Computed values

gaseous CCl2Br2⁻, doublet, anion of: dibromodichloromethane by ωB97X-D3(BJ) → lowest Hirshfeld spin population on one Br atom 0.07, highest Hirshfeld spin population on one Br atom 0.32
gaseous MnOBr2⁺, quintet, rearranged, cation of: dibromooxomanganese by ωB97X-D3(BJ) → lowest Hirshfeld spin population on one Br atom -0.04, highest Hirshfeld spin population on one Br atom 0.07
gaseous [(CuBr)2]⁻, doublet, rearranged, anion of: copper monobromide dimer by ωB97X-D3(BJ) → lowest Hirshfeld spin population on one Br atom 0.01, highest Hirshfeld spin population on one Br atom 0.09
gaseous SiMeBr3⁻, doublet, anion of: tribromo(methyl)silane by ωB97X-D3(BJ) → lowest Hirshfeld spin population on one Br atom 0.07, highest Hirshfeld spin population on one Br atom 0.20
gaseous IrOBr3⁺, doublet, cation of: tribromooxoiridium by ωB97X-D3(BJ) → lowest Hirshfeld spin population on one Br atom 0.02, highest Hirshfeld spin population on one Br atom 0.10
gaseous GeFBr3⁻, doublet, anion of: tribromofluorogermane by ωB97X-D3(BJ) → lowest Hirshfeld spin population on one Br atom 0.14, highest Hirshfeld spin population on one Br atom 0.25
gaseous GeHBr3⁻, doublet, anion of: tribromogermane by ωB97X-D3(BJ) → lowest Hirshfeld spin population on one Br atom 0.10, highest Hirshfeld spin population on one Br atom 0.22